Simulation summary

## TlGa<sub>4</sub>AlSb<sub>6</sub> (P3m1, #156)
PET-OMAD-S (machine-learned potential) results
V/N: 29.9 Å^3/atom

## LaAl<sub>2</sub>Si<sub>2</sub> (P-3m1, #164), biaxial ε<sub>∥</sub> = +2%, (0001) plane
HSE06 results
calculated band-gap energy: 0.00 eV